Calculated properties

| Formula | Space group | Case | Functional | Result |
|---|---|---|---|---|
| orthorhombic Sr₂ScGaS₅ | No. 36 | gallium-on-scandium antisite, in the growth regime where the defect forms most readily | r2SCAN with HSE06 band edges | formation energy with Fermi level at valence band top (charge +2) 0.20 eV; formation energy with Fermi level at valence band top (charge +1) 0.40 eV; formation energy with Fermi level at valence band top (charge 0) 0.86 eV; formation energy with Fermi level at valence band top (charge -1) 3.42 eV; formation energy with Fermi level at valence band top (charge -2) 6.22 eV |
| orthorhombic Y₂ZnS₄ | No. 62 | sulfur-on-zinc antisite | DFT-HSE06 | transition level above valence band (+2/+1) 0.84 eV; transition level below conduction band (+2/+1) 2.55 eV; transition level above valence band (+1/0) 0.90 eV; transition level below conduction band (+1/0) 2.48 eV; transition level above valence band (0/-2) 1.46 eV; transition level below conduction band (0/-2) 1.93 eV |